DFT results

Crystal; Space group; Method; ΔHf [eV/atom]; experiment
K2CaMgBi2; Pccm; r²SCAN+rVV10; -0.7; -
CoGa4Y; Cmcm, No. 63; r2SCAN; -0.5; -
CsCl-type AgBr; Pm-3m; HSE06; -0.3; AgBr (Fm-3m): formation enthalpy -23.78 kcal/mol (298.15 K)
BaPbTe2; R-3m; r²SCAN+rVV10; -1.3; -
OsSbTe; P21/c, No. 14; r2SCAN; -0.1; -
Lu2NaO6Ru; P21/c, No. 14; r2SCAN; -2.6; -
BC3Ca2N3; P1, No. 1; r2SCAN; -0.4; -
BaFeIOS; C2/m, No. 12; r2SCAN; -1.7; -
Y3BC3; Cmcm; r2SCAN; -0.6; -
B4CTi2V; P3m1, No. 156; r2SCAN; -0.8; -
MnO3Tl2; C2/c, No. 15; r²SCAN+U; -1.3; -
Fe3GaSe6; P63, No. 173; r2SCAN; -0.3; -
Cd(OH)Cl·H2O; Cm, No. 8; r²SCAN+rVV10; -1.2; -
Na2Se2Sn; P-3m1, No. 164; r²SCAN+rVV10; -0.9; -
Hf3N5OTa; P1, No. 1; HSE06; -1.9; -
PPtY; P63/mmc, No. 194; HSE06; -1.5; -